{"compound": "TiBaSe3", "space_group": "P63/mmc, No. 194", "method": "r2SCAN+rVV10", "η_Q(Ti)": 0.00, "C_Q(⁴⁹Ti) [MHz]": 14.63}
{"compound": "TiCu4S4", "space_group": "I-42m, No. 121", "method": "r2SCAN+rVV10", "η_Q(Ti)": 0.00, "C_Q(⁴⁹Ti) [MHz]": 3.98}